HSE06 run on rutile germanium dioxide [P4_2/mnm, No. 136], Si_Ge–N_O center, 0 charge state, S = 1/2, near-C2v symmetry finished: net spin on all the Ge atoms = -0.01 electrons, net spin on all the N atoms = 0.89 electrons, net spin on all the O atoms = 0.13 electrons, net spin on all the Si atoms = -0.01 electrons
r2SCAN on HSE06 geometries run on diamond-cubic germanium, V_Ge–In_Ge center, experimental lattice parameters, defect charge -2, spin state S = 1/2, approx. C2h (remark: probably depends on the cell's size; sensitive to the k-mesh) finished: net spin on all the Ge atoms = 1.00 electrons, net spin on all the In atoms = 0.00 electrons